Within r2SCAN, an O atom (bonded to 3 In; 2.99 Å from the defect) at interstitial H (charge -1; as H on metal; nearest metals Zn at 1.7 Å, In at 1.8 Å, In at 2.4 Å, In at 3.1 Å and Zn at 3.6 Å) in amorphous 2:1:2 indium-gallium-zinc oxide (remark: such values missed their lab check; a learned potential made the glass; usually not the lowest form at this charge) is found to have a C_Q(¹⁷O) of 5.26 MHz and a quadrupolar asymmetry parameter η_Q of 0.19.